Formula; Method; log₁₀ of the valence-band hole concentration in cm⁻³; Supersaturation of the dopant [eV]
solid solution of 20 mol% GaAs in GaSb, Zn-doped at a level of 10^19.7 cm⁻³, after growth at 700 °C with anion share 0.42; HSE (33% exact exchange) defect energies in mass action; 19.70; -0.343